1. InGa4P2As3 [Imm2], -2% uniaxial strain along [010]: HSE06 lattice parameter a 4.005 Å, lattice parameter b 19.69 Å, lattice constant c 5.715 Å, theoretical density 5.013 g/cm3, mean distance to the closest neighbouring atom 2.409 Å, shortest center-to-vertex distance in the As coordination polyhedron 2.433 Å
2. Mg<sub>3</sub>Si<sub>2</sub>GeP<sub>6</sub> [C2]: PBEsol theoretical min. direct gap 0.466 eV
3. Sc<sub>2</sub>Fe<sub>17</sub> [R-3m], constrained to the Y<sub>2</sub>Fe<sub>17</sub> lattice: r2SCAN density of states within about 0.4 eV of the Fermi energy 0.572 states/eV per atom, DOS spin polarization near E<sub>F</sub> -42.81 %, maximum atom-resolved spin moment 2.770 μ_B
4. LiNbFeSn [F-43m], (001) in-plane biaxial strain of +1%: PET-OMat-S (machine-learned potential) mean atomic volume 15 Å³ per atom
5. WTaSiGe<sub>3</sub> [C2]: r2SCAN average Ta-site bond length (14 nearest neighbors) 2.929 Å
6. PdSnBi [R-3m]: HSE06+D3(BJ) mean atomic volume 23 Å³ per atom
7. CoP2O6 [P-31m]: B1WC (remark: not the ground state) theoretical band gap E<sub>g</sub> 3.6 eV
8. Y2FeAu [P4/mmm], +0.75% biaxial strain in the (001) plane: SevenNet-0 (machine-learned potential) mean atomic volume 22 Å³ per atom
9. La<sub>3</sub>NOS<sub>2</sub> [C2/m]: r2SCANh theoretical min. direct gap 2.912 eV
10. Ti<sub>5</sub>SSe<sub>5</sub>Te<sub>4</sub> [P3m1], constrained to the Hf<sub>5</sub>SSe<sub>5</sub>Te<sub>4</sub> lattice: r2SCAN+D3(BJ) density of states within about 0.4 eV of the Fermi energy 0.583 states/eV per atom
11. Sc<sub>3</sub>CuAu [P2/m]: optB88-vdW (remark: doubtful: it includes the strain energy of another functional's geometry) formation energy -0.4 eV atom⁻¹
12. EuHg [Pm-3m], initially CsCl-type: r2SCAN formation energy -0.6 eV atom⁻¹